[r²SCAN] Li3AlP2 in Cmce: ΔHf = -0.86 eV atom⁻¹
[r²SCAN] intermetallic NiPd4Pt8Al in R-3m: ΔHf = -0.22 eV atom⁻¹
[r²SCAN] intermetallic Ca3Cd2Ga9 in Immm: ΔHf = -0.39 eV atom⁻¹
[r²SCAN] Al2HfP2Se2 in P-3m1: ΔHf = -0.97 eV atom⁻¹